Computed values

GFN1-xTB (tight binding) run on Al4P3As [Cm] finished: incompressibility = 69 GPa
PBEsol run on NbFeCoSi [F-43m, #216] finished: DOS within ~0.2 eV of EF = 0.317 states/eV per atom, mean Fermi velocity ⟨vF⟩ = 2.589 10⁵ m/s, DOS spin polarization near EF = 84.16 %, max. atomic spin moment ms = 1.090 μ_B